Computed values

[r2SCAN+D3(BJ)] Hf2Zr3Se10 in C2/m: formation energy = -1.6 eV/atom
[PET-OMat-S (machine-learned potential)] ZnBr2, neutral vacancy on the Br sublattice (V_Br) in a sheet, 36-atom cell, Zn-rich: formation energy = 1.1 eV
[r2SCAN+rVV10] Ta2Mo2S7Te in P3m1, neutral Ta-on-Mo antisite (Ta_Mo) (site 2 of 2), 36-atom cell: density of states within about 0.4 eV of the Fermi level = 0.469 states/eV per atom
[r²SCAN] Zr5Ru in C2/m, Hf-on-Zr substitution (Hf_Zr) (13-fold site), 1 in 30: lattice constant a = 11.00 Å, lattice constant b = 3.317 Å, lattice constant c = 7.393 Å, mean distance from the doped site to its 13 nearest neighbours = 3.184 Å, change in volume per atom = -0.125 %
[HSE] KU2Se6 in Immm: largest spin moment on one atom = 1.911 μB
[MS1] CeSnS4 in P4/mmm: density of states within about 0.4 eV of the Fermi level = 0.626 states/eV per atom
[r²SCAN] Ga2B5N6P in R3m: density of states within about 0.4 eV of the Fermi level = 0.032 states/eV per atom
[MACE-MPA-0 (machine-learned potential)] WMo in Cmme: formation energy = 0.0 eV/atom
[r2SCAN+SOC] Hf3TiPd2 in P4mm, neutral Pd vacancy (8-fold site), 24-atom cell: density of states within about 0.4 eV of the Fermi level = 0.735 states/eV per atom
[vdW-DF-cx] Au2AgZn in R-3m: density of states within about 0.2 eV of the Fermi level = 0.252 states/eV per atom, mean Fermi velocity = 11.81 10⁵ m/s
[WC] VRh8 (110) in I4/mmm, 11.3 Å film: density of states within about 0.2 eV of the Fermi level = 1.351 states/eV per atom
[GGA-PBEsol] CoNi2, (001) film, about 10 Å thick, with Si for the outermost Ni: work function = 4.8 eV
[DFT-LDA] Ti2Te in I4/mmm, neutral H interstitial (H_i), 27-atom cell: density of states within about 0.4 eV of the Fermi level = 0.898 states/eV per atom
[HSE] WRu2Zn in Fm-3m: density of states within about 0.2 eV of the Fermi level = 0.064 states/eV per atom
[GGA-PBEsol] Cu5Sb, (010) thin film, about 8 Å thick: lattice constant a = 5.419 Å, lattice constant b = 8.237 Å, mean distance to the nearest neighbour = 2.491 Å, height between the outermost atoms = 6.144 Å
[r²SCAN] TaTi3Co12 in Immm (remark: doubtful): density of states within about 0.4 eV of the Fermi level = 0.790 states/eV per atom, spin polarisation near the Fermi level = -66.03 %, largest spin moment on one atom = 1.575 μB, energy of mixing from TiCo3 and TaCo3 in the I4/mmm structure = 0.860 meV/atom